With r²SCAN, we obtain for orthorhombic Ba$_{3}$Pd$_{9}$Sn$_{2}$ [Immm, No. 71] a mean Bader charge (Ba) of 1.29 e, a mean Bader charge (Pd) of -0.51 e and a mean Bader charge (Sn) of 0.38 e. Calculations on Zr2AsP [P63/mmc] with r²SCAN yield a mean Bader charge (Zr) of 1.68 e, a mean Bader charge (As) of -1.49 e and a mean Bader charge (P) of -1.88 e. Calculations on monoclinic Na$_{5}$LiNi$_{2}$(CO$_{3}$)$_{2}$(PO$_{4}$)$_{2}$ [Pm, No. 6] with r2SCAN+U yield a mean Bader charge (Na) of 0.89 e, a mean Bader charge (Li) of 0.91 e, a mean Bader charge (Ni) of 1.39 e, a mean Bader charge (C) of 2.34 e, a mean Bader charge (P) of 3.86 e and a mean Bader charge (O) of -1.47 e. With r2SCAN+U+rVV10, we obtain for monoclinic LiWBr$_{6}$ [C2/m, No. 12] a mean Bader charge (Li) of 0.91 e, a mean Bader charge (W) of 2.01 e and a mean Bader charge (Br) of -0.49 e.